| Crystal | Space group | System | Functional | Remark | Result |
|---|---|---|---|---|---|
| a-InGaZnO4 cooled at a rate of 270 × 10¹² K/s | - | In atom (neighbours O at 2.03, 2.03, 2.09 and 2.41 Å; nearest metal In at 2.83 Å; 3.02 Å from the defect) at an O vacancy holding one H (charge 0; as H on metal; the missing O was bonded to 1 In, 1 Ga and 1 Zn; nearest metals Zn at 1.4 Å, Ga at 2.0 Å, In at 3.0 Å, In at 3.2 Å and Ga at 3.3 Å) | LAK on r2SCAN geometries | a learned potential made the glass; it may ionize in a larger cell; this form is never the stable one in HSE06 | s-orbital spin population in the atom's PAW sphere 0.044 electrons; p-projected spin density integrated over the atomic PAW sphere 0.049 electrons; d contribution to the atomic spin moment inside the PAW sphere 0.012 electrons |
| a 6-atom Mo cluster on hydroxylated monoclinic HfO2(-111), with 2.3 terminal OH and 2.3 bridging OH per nm² | - | lowest form found, unreacted with the surface | DFT (PBEsol) | the same calculation in r2SCAN+rVV10 missed its lab check; rests on an intact structure that is metastable against reacting with the surface; a cluster reacted with the surface in this method; the flat form isn't level | energy gain per atom on clustering of isolated adatoms (positive if clustering is favorable) 2.70 eV; binding energy of one atom to the rest of the adsorbed cluster, relative to an isolated adatom (positive if bound) 3.88 eV; energy per metal atom referenced to the bulk phase of the metal 2.43 eV; cohesive energy per atom of the adsorbed cluster, including its bonding to the surface, vs. free atoms (positive = bound) 4.69 eV; dissociation energy into adsorbed 4-atom and 2-atom clusters 3.86 eV; dissociation energy into adsorbed 3-atom and 3-atom clusters 4.70 eV |
| diamond cubic elemental silicon | Fd-3m | gallium-platinum pair (Ga_Si–Pt_Si), net spin 1 μB at charge 0 and 0 μB at charge -1 | HISS + one-dimensional multiphonon theory with HSE06 coupling | the spin is unsure; from an extrapolated curve; such values missed their lab check badly, and real capture can be far faster | electron capture cross-section σn at 300 K via direct multiphonon emission, defect charge q = 0 before capture 2.1e-17 cm² |
| C6H6/Ni(111) | - | - | RPBE//rev-vdW-DF2 | the same calculation in rev-vdW-DF2 missed its lab check | E_ads (negative if bound) -0.01 eV; E_form using CH4 gas and H2 gas as references 6.99 eV |
| methyl-terminated amorphous SiO2 with residual OH (2.8 Si-CH3 and 1.4 OH per nm²), a model of SiOCH | - | Mo(C6H6)2 adsorbed, 1.45 nm² cell, gas at 10 Pa | transition-state theory on rev-vdW-DF2//r2SCAN+rVV10 | not checked against measurements; a structure isn't fully relaxed; one patch of a glass that a learned potential made; the slab may have a lower form | log10 θeq of the intact molecule at 250 °C, neglecting reactions -7.3 |
| H loss from CHCHCCHC* to give CHCCCHC* and H* on Si-terminated C49-TiSi2(021) (a axis shortest, b axis longest) | - | - | harmonic transition-state theory on rev-vdW-DF2 | this method missed its lab check on barriers; the saddle has no imaginary mode on a rigid slab | log10 of the rate constant of the forward reaction in s⁻¹ at 200 °C -5.0; log10 of the rate constant of the forward reaction in s⁻¹ at 300 °C -1.7; log10 of the rate constant of the forward reaction in s⁻¹ at 400 °C 0.7 |
| LiCa2Ge3 | Pnnm | r2SCAN structure, axes c < a < b | LAK + Boltzmann transport with a constant mean free path | not checked against measurements | orbital magnetoresistance with the field perpendicular to the current (three-axis average, field × mean free path = 100 T nm) 1.1 %; orbital magnetoresistance with the field perpendicular to the current (three-axis average, field × mean free path = 1000 T nm) 56 %; orbital magnetoresistance with field parallel to current (average of three axes, B times mean free path = 100 T nm) 0.54 %; orbital magnetoresistance with field parallel to current (average of three axes, B times mean free path = 1000 T nm) 16 % |
| IrAl (CsCl prototype), Σ5 (310)[001] symmetric tilt GB, Cl on Al site | - | one solute atom per 0.85 nm² | RPBE | not checked against measurements; the solute relaxes over 1 Å off that site | E_seg at the most stable segregation site, relative to a substitutional site in bulk IrAl (negative if bound) -2.24 eV |
| zinc blende Ge0.5Si0.5 | - | gold substitutional on silicon, ordered model, charge -1, no free-carrier scattering | r2SCAN + T-matrix and Boltzmann transport | this method missed its lab check on dopants that give free carriers; rough, as its electronic state depends on the k-points; the real, disordered material conducts heat much less well; sensitive to a small gap between the defect's levels | n_defect for a 10% reduction in κL at 300 K 3.6e+17 per cm³; n_defect for a 50% reduction in κL at 300 K 1.1e+19 per cm³ |
| interstitial molecular O2 in amorphous indium zinc oxide (In:Zn = 5:1) | - | at a site beside a void where it rests at charge 0 as a triplet O2 molecule, with O bonded to In at 2.65 Å, and O bonded to In at 2.54 Å | HSE06 (relaxed in HSE06) | a learned potential made the glass; not checked against measurements, and a related check on crystals missed; one site in one model | defect correlation energy U_eff 1.04 eV |
| carborundum (SiC) | F-43m | interstitial He atom at a coherent twin interface on the (111) plane, a rotation twin, charge 0 | r2SCAN meta-GGA | not checked against measurements | defect–fault interaction energy at the energetically preferred fault site, negative if attractive -0.569 eV |
| clean TiN(100) surface | - | reaction Ru(tmm)(CO)3 → Ru(tmm)(CO)2* + CO* (Ru(tmm)(CO)3 = tricarbonyl(trimethylenemethane)ruthenium) at a full inhibitor layer of pyrrole (bound by pyrrole → C4H4N* + ½ H2; 3.9 per nm²), 1.78 nm² cell | optB88-vdW//r2SCAN+rVV10 | not checked against measurements; from a constrained structure, not a true saddle; the inhibitors move aside, over an unknown barrier | transition-state energy relative to the separated reactants 0.82 eV; barrier height measured from the adsorbed state 1.92 eV; TS energy on the inhibited surface relative to that on the uninhibited surface, each at its best site 1.39 eV |